Relaxed structures from a DFT study of interstitial H in amorphous InGaZnO4 of low density (5.24 g/cm³)

They can include metastable forms and reference structures, such as a clean host or a free molecule. Learned potentials proposed many of the starting structures, and made any amorphous part.

A periodic cell (Ga24HIn24O96Zn24, charge +1), relaxed in r2SCAN:
169
Lattice="13.4297 0 0 0 13.4297 0 0 0 13.4297" pbc="T T T"
In 7.802 5.134 0.042
O 4.106 2.173 0.244
O 8.864 9.665 0.22
O 5.385 10.087 0.215
O 7.052 1.768 0.344
O 10.154 1.562 0.838
O 12.38 3.361 0.803
O 11.395 8.248 0.786
Ga 9.626 11.169 1.068
O 2.002 0.01 1.33
H 13.069 3.829 1.308
O 1.701 2.914 1.398
O 3.367 5.171 1.456
O 8.404 6.443 1.491
O 12.451 13.232 1.537
In 9.517 8.117 1.571
O 5.089 12.802 1.647
Ga 4.84 10.883 1.696
O 8.275 3.723 1.761
In 13.293 8.264 1.753
Ga 3.583 3.361 1.899
O 8.529 12.316 1.949
Ga 6.84 2.595 2.037
In 0.517 1.209 2.101
Zn 9.337 0.518 2.339
In 10.874 2.94 2.323
O 10.729 10.613 2.407
O 3.208 10.669 2.371
O 1.743 7.764 2.498
O 5.242 3.045 2.748
Zn 2.95 12.571 2.673
O 6.305 10.679 2.808
Zn 12.389 11.634 2.822
Zn 8.791 5.185 2.949
O 7.58 1.221 3.007
O 10.733 4.848 2.994
In 6.702 12.751 3.004
O 0.093 9.972 3.061
In 2.422 5.936 3.163
Zn 2.105 9.467 3.346
O 12.622 2.275 3.4
O 0.451 4.943 3.386
O 12.167 7.436 3.356
O 8.838 8.459 3.488
O 2.976 3.834 3.721
O 10.093 1.505 3.837
Ga 12.187 5.657 3.776
O 1.565 1.484 3.981
Zn 9.707 10.199 3.956
Ga 1.186 3.321 4.093
Ga 6.635 9.775 4.328
O 6.206 8.018 4.449
O 3.008 12.572 4.543
O 12.2 12.715 4.521
Ga 11.758 1.066 4.589
O 7.964 5.527 4.641
Zn 4.662 3.223 4.713
Ga 7.937 7.351 4.7
In 12.708 8.829 4.821
Zn 8.235 1.271 4.904
O 3.392 6.463 4.918
O 8.147 10.643 5.082
O 6.694 13.149 5.053
O 2.907 9.32 5.2
Ga 2.63 0.752 5.301
Zn 4.465 8.075 5.326
O 11.038 9.934 5.37
O 6.76 2.492 5.528
Zn 3.69 11.112 5.492
O 4.236 1.551 5.631
O 11.946 5.631 5.591
O 5.524 10.497 5.661
O 1.053 3.654 5.882
O 0.546 7.596 6.008
O 0.32 10.302 6.076
In 7.414 4.278 6.25
Ga 6.905 11.662 6.221
O 11.8 1.709 6.301
O 8.553 7.917 6.317
Ga 5.83 1.005 6.4
In 12.159 11.645 6.352
O 4.86 4.354 6.485
Ga 1.609 9.062 6.536
O 8.777 0.586 6.61
Zn 10.994 4.417 6.616
In 0.386 5.547 6.579
Ga 3.647 5.758 6.587
O 1.693 0.798 6.893
O 9.344 3.704 6.919
In 9.506 9.759 6.875
Zn 10.023 1.912 7.232
In 0.204 2.254 7.179
O 4.618 7.308 7.215
O 3.117 11.432 7.411
O 5.856 12.747 7.365
O 10.486 11.502 7.559
O 12.597 4.119 7.742
O 2.186 5.646 7.705
O 7.2 5.619 7.814
O 7.862 10.937 7.764
O 13.029 12.543 8.046
In 8.952 6.821 8.05
O 5.804 1.767 8.179
Zn 4.961 3.465 8.194
O 10.393 8.389 8.198
In 1.61 12.576 8.159
In 9.017 12.777 8.237
Ga 6.033 6.963 8.303
O 2.016 8.791 8.277
Ga 4.717 11.64 8.255
O 5.279 9.986 8.784
Zn 1.376 7.042 8.899
O 10.344 0.934 8.96
O 7.468 7.99 9.059
Zn 12.142 0.305 9.173
O 0.025 1.982 9.282
O 13.107 6.325 9.31
In 3.732 8.715 9.429
O 10.121 5.876 9.481
Ga 5.932 0.663 9.647
In 11.498 7.51 9.616
In 7.216 10.02 9.598
O 7.582 13.217 9.738
In 12.85 4.152 9.772
O 4.647 12.684 9.784
O 4.614 4.056 9.902
O 5.15 7.035 9.95
O 1.804 12.722 10.231
Zn 3.7 5.657 10.391
O 2.504 7.205 10.457
Zn 10.549 1.81 10.678
O 8.804 10.949 10.705
Zn 0.714 0.887 10.805
O 11.07 3.64 10.837
Zn 6.908 7.265 10.954
Ga 3.359 12.066 10.998
O 3.525 10.174 11.102
Ga 9.731 5.128 11.158
O 12.186 0.603 11.299
O 5.728 1.459 11.301
O 11.359 8.697 11.313
Ga 8.35 12.684 11.351
O 6.403 9.124 11.466
O 0.257 4.412 11.65
O 8.253 6.205 11.682
Zn 10.15 10.09 11.84
O 9.331 0.777 11.864
In 4.943 3.307 11.868
O 3.271 4.713 12.112
O 1.68 1.661 12.212
O 11.097 5.932 12.264
Zn 1.949 7.477 12.28
Ga 4.636 9.207 12.266
O 8.95 3.738 12.359
Zn 11.992 4.252 12.581
Ga 11.926 7.523 12.632
O 7.103 12.243 12.592
O 3.791 12.885 12.568
In 1.696 3.642 12.858
O 3.789 7.713 12.865
Zn 7.176 10.308 12.938
O 10.445 11.731 12.944
O 5.84 4.807 13.031
In 5.697 0.262 13.135
Ga 8.736 2.075 13.091
O 0.292 7.588 13.138
In 11.451 0.093 13.153
Ga 2.816 0.822 13.357
Zn 4.3 5.937 13.419

A periodic cell (Ga24HIn24O96Zn24, charge +1), relaxed in HSE06:
169
Lattice="13.4297 0 0 0 13.4297 0 0 0 13.4297" pbc="T T T"
In 7.774 5.122 0.025
O 4.112 2.18 0.232
O 8.861 9.688 0.234
O 5.41 10.061 0.228
O 7.062 1.741 0.356
O 10.169 1.576 0.838
O 12.388 3.39 0.803
O 11.367 8.218 0.818
Ga 9.629 11.181 1.082
O 2.034 0.022 1.339
H 13.091 3.834 1.301
O 1.708 2.908 1.373
O 3.389 5.178 1.479
O 8.389 6.431 1.46
In 9.466 8.11 1.535
O 12.49 13.248 1.532
O 5.116 12.789 1.645
O 8.209 3.736 1.733
Ga 4.871 10.874 1.697
In 13.277 8.267 1.763
Ga 3.577 3.367 1.898
O 8.523 12.343 1.924
Ga 6.817 2.583 2.037
In 0.553 1.204 2.113
Zn 9.323 0.548 2.332
In 10.932 2.919 2.329
O 3.235 10.655 2.361
O 10.722 10.662 2.434
O 1.726 7.751 2.489
Zn 2.977 12.552 2.67
O 5.221 3.02 2.751
O 6.317 10.684 2.828
Zn 12.39 11.65 2.842
Zn 8.791 5.169 2.918
O 7.574 1.229 3.021
O 10.736 4.82 2.983
In 6.718 12.751 3.003
O 0.088 9.963 3.062
In 2.409 5.933 3.154
Zn 2.112 9.457 3.323
O 12.648 2.254 3.403
O 0.451 4.928 3.376
O 12.195 7.423 3.37
O 8.85 8.431 3.469
O 2.963 3.836 3.711
O 10.115 1.509 3.83
Ga 12.186 5.643 3.761
O 1.579 1.488 3.984
Zn 9.72 10.152 3.967
Ga 1.189 3.319 4.1
Ga 6.634 9.775 4.344
O 6.224 8.019 4.462
O 2.994 12.562 4.544
Ga 11.763 1.073 4.609
O 7.976 5.52 4.626
O 12.204 12.725 4.562
Zn 4.632 3.226 4.722
Ga 7.952 7.343 4.699
In 12.714 8.823 4.821
Zn 8.232 1.261 4.917
O 3.363 6.454 4.909
O 6.71 13.141 5.05
O 8.151 10.618 5.097
O 2.902 9.312 5.196
Ga 2.631 0.74 5.302
Zn 4.46 8.05 5.308
O 11.047 9.91 5.386
Zn 3.679 11.104 5.505
O 4.243 1.53 5.616
O 6.779 2.491 5.573
O 11.967 5.584 5.571
O 5.525 10.506 5.662
O 1.059 3.653 5.884
O 0.528 7.595 6.021
O 0.314 10.286 6.074
In 7.474 4.272 6.24
Ga 6.911 11.659 6.219
O 11.812 1.794 6.293
O 8.607 7.897 6.304
Ga 5.826 1.004 6.405
In 12.163 11.62 6.364
O 4.802 4.337 6.489
Ga 1.606 9.051 6.532
O 8.822 0.55 6.598
Zn 11.056 4.332 6.594
In 0.396 5.546 6.552
Ga 3.623 5.755 6.579
O 1.698 0.81 6.896
O 9.372 3.693 6.922
In 9.513 9.753 6.883
In 0.224 2.27 7.196
O 4.621 7.285 7.186
Zn 10.02 1.894 7.253
O 3.12 11.464 7.421
O 5.863 12.743 7.356
O 10.489 11.491 7.561
O 2.161 5.671 7.696
O 12.648 4.145 7.763
O 7.202 5.623 7.779
O 7.868 10.932 7.77
O 13.042 12.534 8.036
In 8.937 6.835 8.061
O 5.77 1.755 8.184
Zn 4.917 3.447 8.19
In 1.614 12.594 8.162
In 9.023 12.764 8.233
Ga 6.017 6.944 8.285
O 10.348 8.415 8.255
O 2.032 8.792 8.268
Ga 4.722 11.651 8.256
O 5.267 9.998 8.801
Zn 1.353 7.056 8.908
O 10.347 0.911 8.971
O 7.437 7.984 9.042
Zn 12.147 0.295 9.167
O 0.012 1.968 9.278
O 13.085 6.359 9.374
In 3.723 8.725 9.44
O 10.098 5.896 9.486
In 11.468 7.522 9.64
In 7.21 10.007 9.588
Ga 5.928 0.672 9.654
O 7.59 13.248 9.719
In 12.832 4.182 9.783
O 4.652 12.688 9.786
O 4.57 4.049 9.9
O 5.13 7.032 9.926
O 1.813 12.72 10.224
Zn 3.678 5.664 10.401
O 2.493 7.23 10.46
Zn 10.555 1.803 10.686
O 8.777 10.965 10.708
Zn 0.711 0.886 10.809
O 11.059 3.65 10.83
Zn 6.891 7.259 10.94
Ga 3.365 12.071 10.998
O 3.533 10.178 11.114
Ga 9.723 5.137 11.161
O 12.186 0.599 11.321
O 5.725 1.473 11.304
O 11.351 8.718 11.323
Ga 8.328 12.711 11.333
O 6.398 9.122 11.454
O 0.251 4.377 11.646
O 8.233 6.192 11.674
Zn 10.165 10.14 11.823
O 9.319 0.783 11.871
In 4.923 3.313 11.853
O 3.252 4.709 12.121
O 1.701 1.651 12.202
O 11.104 5.958 12.24
Zn 1.937 7.534 12.282
Ga 4.643 9.21 12.275
O 8.951 3.742 12.366
Zn 11.986 4.277 12.579
Ga 11.911 7.552 12.645
O 7.082 12.253 12.562
O 3.802 12.893 12.562
In 1.692 3.619 12.836
O 3.785 7.722 12.861
Zn 7.183 10.32 12.911
O 5.826 4.821 12.982
O 10.477 11.735 12.972
In 5.701 0.268 13.13
Ga 8.738 2.082 13.101
O 0.274 7.646 13.144
In 11.471 0.09 13.169
Ga 2.831 0.825 13.357
Zn 4.285 5.938 13.424

A periodic cell (Ga24HIn24O96Zn24, charge +1), relaxed in r2SCAN:
169
Lattice="13.4297 0 0 0 13.4297 0 0 0 13.4297" pbc="T T T"
In 11.502 0.27 0.012
In 7.858 5.223 0.041
Zn 4.317 5.925 0.196
O 8.93 9.745 0.199
O 5.432 10.059 0.214
O 7.026 1.771 0.284
O 12.543 2.476 0.758
O 11.414 7.93 0.765
O 9.983 1.596 0.914
H 4.485 2.118 0.944
Ga 9.598 11.27 1.098
O 1.935 0.059 1.278
O 1.912 3.036 1.453
O 8.614 6.48 1.461
In 9.583 8.249 1.612
O 5.074 12.792 1.59
Ga 4.798 10.875 1.655
O 8.007 3.884 1.769
In 13.245 8.143 1.777
O 12.473 13.212 1.753
O 3.54 5.442 1.863
Ga 6.751 2.612 1.955
In 0.534 1.367 2.061
O 8.543 12.315 2.143
O 4.958 2.659 2.238
O 3.119 10.691 2.231
In 11.135 2.852 2.304
Ga 3.448 3.664 2.302
O 10.681 10.46 2.346
Zn 9.263 0.591 2.434
O 1.675 7.796 2.593
Zn 2.928 12.605 2.583
O 6.224 10.699 2.824
Zn 12.387 11.564 2.805
Zn 8.888 5.165 2.917
O 7.482 1.295 3.025
O 10.8 4.717 3.018
O 0.01 9.904 3.002
In 6.62 12.78 3.008
Zn 2.041 9.564 3.325
O 12.071 7.317 3.411
In 2.341 6.104 3.492
O 8.683 8.569 3.456
O 12.736 2.292 3.648
O 0.456 4.985 3.698
O 10.139 1.537 3.872
O 1.755 1.598 3.878
Ga 12.11 5.569 4.005
Zn 9.681 10.252 3.965
O 2.983 3.975 4.08
Ga 1.099 3.302 4.302
Ga 6.669 9.749 4.282
O 3.102 12.595 4.44
O 12.146 12.647 4.496
O 8.041 5.537 4.618
O 6.226 8.009 4.56
Ga 11.76 0.999 4.662
Ga 7.966 7.352 4.692
In 12.687 8.725 4.788
Zn 8.089 1.357 4.887
O 3.439 6.596 5.141
O 8.114 10.698 5.08
O 6.607 13.174 5.055
Zn 4.417 3.301 5.237
O 2.918 9.365 5.161
Ga 2.58 0.694 5.27
O 11.018 9.855 5.361
O 6.532 2.637 5.5
Zn 4.525 8.213 5.481
Zn 3.64 11.158 5.52
O 5.483 10.451 5.638
O 11.833 5.559 5.84
O 4.119 1.512 5.86
O 0.347 10.201 5.858
O 0.59 7.513 5.957
O 0.993 3.626 6.095
In 7.506 4.287 6.23
In 12.203 11.518 6.237
Ga 6.814 11.642 6.197
O 8.709 7.938 6.252
Ga 5.811 1.014 6.447
O 11.787 1.434 6.46
Ga 1.614 9.022 6.468
O 1.415 0.644 6.674
O 8.494 0.829 6.668
O 4.715 4.476 6.777
In 0.295 5.543 6.762
Ga 3.545 5.897 6.809
In 9.482 9.852 6.86
O 9.36 3.715 6.952
Zn 10.006 1.936 7.155
In 0.135 2.23 7.333
Zn 10.92 4.669 7.322
O 10.382 11.73 7.296
O 4.556 7.434 7.438
O 3.063 11.615 7.393
O 5.858 12.751 7.394
O 7.825 10.938 7.742
O 7.191 5.648 7.768
O 2.079 5.728 7.872
In 8.903 6.917 8.022
O 12.641 4.052 8.124
O 13.019 11.921 8.089
In 8.85 12.842 8.133
O 5.809 1.787 8.212
O 2.062 8.897 8.22
Ga 4.649 11.681 8.26
In 1.476 12.693 8.252
Zn 4.961 3.458 8.359
Ga 6.005 6.886 8.405
O 10.109 8.635 8.46
Zn 11.948 13.369 8.559
O 5.285 10.057 8.81
O 10.322 0.826 8.88
Zn 1.338 7.251 8.936
O 12.981 6.668 9.027
O 0.114 1.08 9.053
O 7.405 7.991 9.063
O 10.197 5.742 9.171
In 3.791 8.683 9.366
Ga 5.903 0.636 9.64
In 7.246 10.046 9.598
In 11.332 7.697 9.726
O 7.515 13.143 9.727
O 4.579 12.704 9.8
O 4.556 4.092 10.027
In 12.639 4.838 10.053
O 5.184 6.984 10.08
O 1.745 12.556 10.338
Zn 10.584 1.686 10.549
O 2.487 7.239 10.481
Zn 3.681 5.7 10.58
O 8.846 10.995 10.705
O 11.042 3.587 10.794
Zn 0.605 0.729 10.869
Zn 6.99 7.26 10.977
Ga 3.334 11.924 10.98
Ga 9.82 5.064 11.085
O 3.562 10.053 11.098
O 5.783 1.47 11.262
Ga 8.376 12.719 11.332
O 11.483 8.955 11.384
O 11.427 6.206 11.457
O 6.485 9.114 11.473
O 8.436 6.235 11.604
O 12.185 1.043 11.654
O 0.193 4.204 11.729
O 9.248 0.875 11.754
In 5.05 3.33 11.895
Zn 10.211 10.267 11.895
O 1.696 1.633 12.155
Zn 12.266 2.969 12.347
O 3.317 4.704 12.32
Zn 2.044 7.615 12.331
Ga 4.717 9.152 12.258
O 9.007 3.805 12.41
Ga 12.045 7.601 12.534
O 7.182 12.24 12.622
O 3.798 12.698 12.561
In 1.717 3.598 12.913
O 3.875 7.671 12.891
Zn 7.217 10.306 12.937
In 5.71 0.194 13.047
Ga 8.703 2.106 13.036
O 5.891 4.907 12.997
O 10.439 11.934 13.027
O 0.371 7.68 13.127
Ga 2.757 0.626 13.218
O 4.205 1.867 13.415

A periodic cell (Ga24HIn24O96Zn24, charge +1), relaxed in HSE06:
169
Lattice="13.4297 0 0 0 13.4297 0 0 0 13.4297" pbc="T T T"
In 11.519 0.261 0.027
In 7.835 5.191 0.018
Zn 4.307 5.927 0.195
O 8.926 9.758 0.217
O 5.446 10.039 0.226
O 7.046 1.74 0.296
O 12.558 2.493 0.777
O 11.398 7.938 0.778
O 10.009 1.602 0.905
H 4.493 2.129 0.93
Ga 9.608 11.272 1.113
O 1.953 0.081 1.287
O 1.919 3.04 1.436
O 8.591 6.458 1.414
In 9.541 8.218 1.564
O 5.103 12.784 1.586
Ga 4.82 10.878 1.654
O 12.509 13.221 1.747
O 7.98 3.885 1.756
In 13.233 8.152 1.782
O 3.545 5.439 1.869
Ga 6.748 2.599 1.951
In 0.547 1.379 2.06
O 8.528 12.348 2.093
O 4.959 2.669 2.214
O 3.144 10.681 2.228
In 11.16 2.845 2.315
Ga 3.448 3.662 2.296
Zn 9.257 0.616 2.422
O 10.687 10.514 2.378
O 1.663 7.781 2.58
Zn 2.908 12.578 2.587
O 6.228 10.704 2.84
Zn 12.389 11.577 2.821
Zn 8.884 5.161 2.89
O 7.48 1.301 3.036
O 10.804 4.708 3.012
O 0.013 9.894 3.005
In 6.64 12.779 3.001
Zn 2.049 9.547 3.306
O 12.105 7.308 3.42
O 8.746 8.509 3.441
In 2.33 6.093 3.469
O 12.749 2.289 3.651
O 0.459 4.977 3.694
O 10.168 1.53 3.858
O 1.746 1.6 3.886
Ga 12.112 5.562 3.998
Zn 9.693 10.187 3.977
O 2.977 3.968 4.067
Ga 1.099 3.303 4.305
Ga 6.633 9.768 4.312
O 3.036 12.573 4.452
O 12.166 12.65 4.525
O 8.05 5.54 4.607
O 6.239 8.019 4.559
Ga 11.776 1.001 4.67
Ga 7.978 7.356 4.693
In 12.691 8.719 4.792
Zn 8.081 1.343 4.9
O 6.627 13.169 5.048
O 3.406 6.575 5.128
O 8.111 10.665 5.086
Zn 4.4 3.307 5.246
O 2.914 9.353 5.16
Ga 2.576 0.693 5.267
O 11.024 9.831 5.386
O 6.563 2.64 5.543
Zn 4.51 8.174 5.454
Zn 3.62 11.152 5.537
O 5.477 10.478 5.651
O 4.143 1.495 5.797
O 11.847 5.544 5.833
O 0.337 10.185 5.864
O 0.57 7.514 5.98
O 0.988 3.631 6.095
In 7.559 4.288 6.218
In 12.201 11.498 6.243
Ga 6.829 11.649 6.199
O 8.719 7.93 6.258
Ga 5.806 1.015 6.449
O 11.816 1.453 6.463
Ga 1.609 9.014 6.466
O 1.474 0.694 6.72
O 8.544 0.793 6.658
O 4.656 4.464 6.79
In 0.296 5.538 6.75
Ga 3.518 5.898 6.804
In 9.486 9.84 6.875
O 9.385 3.711 6.963
Zn 10.022 1.926 7.163
In 0.151 2.246 7.346
Zn 10.94 4.676 7.335
O 10.396 11.697 7.32
O 4.551 7.42 7.409
O 3.072 11.626 7.412
O 5.861 12.753 7.381
O 7.186 5.654 7.734
O 7.833 10.943 7.748
O 2.056 5.745 7.867
In 8.887 6.922 8.031
O 12.666 4.075 8.143
O 13.045 11.95 8.06
In 8.876 12.832 8.134
O 5.769 1.777 8.213
O 2.077 8.894 8.212
Ga 4.663 11.686 8.261
In 1.492 12.707 8.252
Zn 4.917 3.443 8.363
Ga 5.992 6.88 8.379
O 10.085 8.63 8.481
Zn 11.974 13.388 8.555
O 5.281 10.058 8.821
O 10.335 0.814 8.889
Zn 1.324 7.265 8.94
O 0.119 1.102 9.06
O 12.97 6.689 9.095
O 7.384 7.985 9.051
O 10.185 5.758 9.167
In 3.786 8.69 9.37
Ga 5.903 0.645 9.646
In 7.241 10.03 9.588
In 11.311 7.699 9.74
O 7.529 13.178 9.701
O 4.596 12.7 9.804
O 4.516 4.084 10.03
O 5.166 6.982 10.047
In 12.631 4.85 10.072
O 1.759 12.565 10.328
O 2.482 7.263 10.482
Zn 10.583 1.681 10.561
Zn 3.664 5.708 10.586
O 8.819 10.998 10.708
O 11.036 3.597 10.794
Zn 0.612 0.736 10.873
Zn 6.968 7.252 10.962
Ga 3.343 11.931 10.98
Ga 9.812 5.064 11.088
O 3.572 10.061 11.103
O 5.782 1.483 11.264
Ga 8.347 12.731 11.308
O 11.464 8.957 11.387
O 11.399 6.217 11.474
O 6.477 9.108 11.465
O 8.401 6.2 11.584
O 12.184 1.048 11.68
O 0.183 4.208 11.738
O 9.242 0.86 11.756
In 5.026 3.333 11.882
Zn 10.222 10.305 11.887
O 1.706 1.64 12.159
O 3.299 4.703 12.323
Zn 2.028 7.654 12.327
Ga 4.718 9.155 12.267
Zn 12.258 2.975 12.361
O 9.001 3.79 12.407
Ga 12.027 7.615 12.545
O 7.147 12.24 12.579
O 3.8 12.716 12.555
In 1.708 3.599 12.907
O 3.865 7.678 12.886
Zn 7.22 10.312 12.918
In 5.711 0.201 13.046
Ga 8.713 2.092 13.038
O 5.875 4.9 12.972
O 0.349 7.714 13.132
O 10.475 11.926 13.053
Ga 2.765 0.638 13.223
O 4.216 1.871 13.407

A periodic cell (Ga24HIn24O96Zn24, charge -1), relaxed in r2SCAN:
169
Lattice="13.4297 0 0 0 13.4297 0 0 0 13.4297" pbc="T T T"
Zn 4.306 5.944 0.046
In 11.509 0.273 0.059
O 4.18 2.157 0.186
O 8.906 9.744 0.193
O 5.433 10.121 0.225
O 7.018 1.815 0.352
O 11.394 7.865 0.742
O 12.443 2.314 0.844
O 9.938 1.531 0.983
Ga 9.628 11.229 1.113
O 1.926 0.059 1.261
O 1.839 2.898 1.447
O 8.552 6.466 1.397
O 3.456 5.21 1.585
In 9.562 8.211 1.574
O 8.041 3.857 1.724
Ga 4.788 10.906 1.681
O 5.053 12.816 1.664
In 13.233 8.069 1.766
O 12.459 13.095 1.786
Ga 6.767 2.609 2.048
In 0.479 1.277 2.117
Ga 3.55 3.398 2.051
O 3.107 10.667 2.238
O 8.565 12.217 2.211
In 11.082 2.801 2.384
O 10.692 10.38 2.355
Zn 9.284 0.496 2.485
O 1.699 7.696 2.512
Zn 2.871 12.588 2.593
O 5.164 2.938 2.829
Zn 12.392 11.477 2.847
Zn 8.852 5.174 2.874
O 6.202 10.69 2.858
O 7.527 1.243 3.04
O 10.754 4.686 3.044
O 0.026 9.817 3.012
In 6.632 12.763 3.042
In 2.365 5.913 3.274
Zn 2.062 9.454 3.284
O 12.072 7.27 3.407
O 8.746 8.488 3.457
O 0.405 4.912 3.603
O 12.683 2.219 3.695
O 1.689 1.511 3.924
O 2.937 3.884 3.867
O 10.116 1.45 3.96
Ga 12.1 5.519 4.014
Zn 9.672 10.185 3.974
Ga 1.147 3.282 4.258
Ga 6.614 9.764 4.34
O 6.216 8.006 4.509
O 3.053 12.554 4.461
O 12.125 12.577 4.542
O 8.003 5.516 4.594
Ga 11.761 0.935 4.734
Ga 7.95 7.332 4.685
Zn 4.619 3.212 4.825
In 12.674 8.674 4.798
Zn 8.184 1.3 4.93
O 3.412 6.522 4.943
O 2.916 9.337 5.137
O 8.11 10.639 5.117
O 6.665 13.142 5.086
Ga 2.619 0.691 5.292
Zn 4.475 8.116 5.371
O 11.003 9.801 5.389
O 6.686 2.542 5.533
Zn 3.618 11.135 5.556
O 4.201 1.514 5.719
O 5.474 10.47 5.684
O 11.814 5.545 5.843
O 0.333 10.171 5.863
O 0.995 3.644 6.048
O 0.57 7.501 5.984
In 7.51 4.268 6.232
Ga 6.825 11.642 6.249
O 8.651 7.905 6.272
In 12.189 11.461 6.293
Ga 5.828 1.015 6.451
O 11.82 1.357 6.539
O 4.734 4.372 6.536
Ga 1.615 8.999 6.451
Ga 3.562 5.798 6.605
O 8.577 0.729 6.713
O 1.531 0.726 6.761
In 0.266 5.523 6.798
O 9.378 3.691 6.934
In 9.45 9.808 6.881
Zn 10.013 1.922 7.209
In 0.171 2.278 7.349
O 4.553 7.348 7.266
Zn 10.92 4.667 7.413
O 3.057 11.632 7.427
O 10.387 11.642 7.376
O 5.841 12.753 7.41
O 7.133 5.608 7.774
O 2.15 5.75 7.759
O 7.81 10.926 7.793
O 12.63 4.036 8.126
In 8.826 6.896 8.057
O 13.045 11.971 8.094
O 5.76 1.798 8.207
Zn 4.856 3.468 8.207
O 2.087 8.909 8.199
In 8.886 12.801 8.222
Ga 4.636 11.705 8.306
In 1.496 12.749 8.306
Ga 5.917 6.862 8.35
Zn 11.99 0.018 8.543
O 10.022 8.621 8.522
O 5.251 10.063 8.845
O 10.334 0.817 8.947
Zn 1.342 7.24 8.851
O 12.989 6.642 8.954
O 0.142 1.121 9.085
O 10.159 5.722 9.107
O 7.31 7.959 9.059
In 3.751 8.717 9.432
In 7.215 9.997 9.63
Ga 5.872 0.704 9.677
In 11.348 7.645 9.672
O 4.571 12.745 9.834
O 7.496 13.219 9.751
O 4.441 4.043 9.908
H 1.335 4.494 10.008
O 5.068 6.954 10.008
In 12.996 4.761 10.164
Zn 3.429 5.602 10.358
O 1.738 12.623 10.392
O 2.423 7.296 10.455
Zn 10.613 1.724 10.599
O 11.158 3.618 10.747
O 8.75 11.027 10.773
Zn 0.631 0.829 10.919
Ga 9.909 5.062 11.016
Zn 6.883 7.156 10.959
Ga 3.332 12.046 11.074
O 3.561 10.155 11.153
O 5.737 1.538 11.299
O 11.451 8.967 11.342
O 11.433 6.256 11.37
Ga 8.29 12.785 11.377
O 8.42 6.159 11.504
O 6.457 9.063 11.5
O 12.193 1.092 11.713
O 9.237 0.901 11.792
In 4.868 3.365 11.868
Zn 10.195 10.285 11.869
O 1.69 1.82 12.156
O 3.21 4.79 12.196
O 13.321 4.524 12.326
Zn 2.02 7.626 12.315
Ga 4.7 9.202 12.289
O 9.138 3.784 12.44
Zn 12.185 3.019 12.478
Ga 12.029 7.613 12.494
O 3.751 12.931 12.606
O 7.089 12.328 12.665
O 5.89 4.981 12.82
O 3.833 7.738 12.915
Zn 7.209 10.376 12.914
In 1.627 3.776 13.011
O 10.451 11.923 13.05
In 5.632 0.354 13.149
Ga 8.706 2.118 13.105
O 0.347 7.761 13.098
Ga 2.769 0.931 13.333
In 7.859 5.175 13.388
